Rb3CuHg2Cl8 [P-3m1] by r²SCAN+rVV10 → electron DOS effective mass 0.44 m_0, electron effective density of states (Nc) at room temperature 7.3e+18 cm⁻³, E_CB2 − E_CB1 0.98 eV, hole effective mass 2.7 m_0, valence-band density-of-states effective mass 12 m_0, NV (300 K) 1.1e+21 cm⁻³
K2HoErTe4 [P2/m] by r²SCAN+rVV10 → electron DOS effective mass 1.3 m_0, electron effective density of states (Nc) at room temperature 3.6e+19 cm⁻³, E_CB2 − E_CB1 0.00 eV, hole effective mass 0.51 m_0, valence-band density-of-states effective mass 0.99 m_0, NV (300 K) 2.5e+19 cm⁻³